a-GeS2, reaction S-S + HCl → S-Cl + H-S of one molecule with one S-S bond, at one 2.06 Å bond picked for a low transition state, with the attacked S bonded to 1 S and 1 Ge, and the leaving S to 2 S at an angle of 107° to the bond, with the molecule beside it, before it reacts / r2SCAN+rVV10 (remark: a learned potential made the glass) / d(S_attacked–S_leaving): 2.06 Å / separation between the S under attack and the incoming molecule's Cl: 3.71 Å / separation between the incoming molecule's Cl and the transferred H: 1.28 Å / separation between the departing sulfur and the hydrogen being transferred: 3.61 Å